At the transition-state theory on r2SCAN+rVV10 level, bis(ethylcyclopentadienyl)ruthenium adsorbed on a full inhibitor layer of (dimethylamino)dimethyl(3,3,3-trifluoropropyl)silane (bound by SiMe2(C2H4CF3)(NMe2) + H* → SiC5H10F3* + C2H7N; 0.7 per nm²) on model SiOCH: methylated a-SiO$_{2}$, 2.8 Si-CH$_{3}$ nm⁻², 1.4 OH nm⁻² (1.45 nm² supercell, gas pressure 10 Pa) (remark: not checked against measurements; one patch of a glass that a learned potential made; the slab may have a lower form; with estimated vibrations) shows a base-10 logarithm of the equilibrium fractional coverage of the intact adsorbate at 250 °C, without reactions of -8.3.